First-principles data

formation of the CH2FCF2⁺/H⁻ ion pair in electron collisions with free CH2FCHF2 molecules, parent molecule: 1,1,2-trifluoroethane
functional: PBE0-D3(BJ)//ωB97X-D3(BJ)
remark: not checked against measurements
thermochemical onset at 0 K: 11.84 eV

BiRe2O6 (C2/c, no. 15), r2SCAN-optimized geometry with lattice parameters b < c < a
functional: hybrid DFT (HSE06)
average Fermi velocity: 4.34 ×10⁵ m/s

reaction Al(N(CH3)2)3* + Ti(N(CH3)2)2Cl2* → Al(N(CH3)2)3Cl* + Ti(N(CH3)2)2Cl* on Al-terminated Al3Ti(110)
functional: optB88-vdW//rev-vdW-DF2
remark: this method puts whole depositions too far uphill
reaction energy with each species adsorbed separately: 0.21 eV

amorphous In-Ga-Zn oxide (In:Ga:Zn = 5:1:3), O atom (neighbours In at 2.08 Å (which has 5 O), In at 2.16 Å (6 O), In at 2.19 Å (5 O), In at 2.33 Å (6 O); 2.54 Å from the defect) at an O vacancy (charge 0; the missing O was bonded to 3 In and 1 Zn; nearest metals Zn at 1.6 Å, In at 2.0 Å, In at 2.2 Å, In at 2.4 Å and In at 3.6 Å), 1 eV broadening, energy scale calibrated to ZnO's measured peak
functional: LAK with a full core hole on r2SCAN geometries
remark: such values missed their lab check; a learned potential made the glass; it may ionize in a larger cell
photon energy at which the O K-edge absorption cross section first reaches 0.25 Mb: 531.22 eV
spectral centroid E_c of the oxygen K-edge absorption in the range 528 to 548 eV: 538.47 eV
O K-edge NEXAFS peak position (1st of 3): 532.4 eV
energy position of oxygen K-edge XANES peak 2 of 3: 538.3 eV
photon energy at the 3rd of 3 O K-edge absorption maxima: 542.0 eV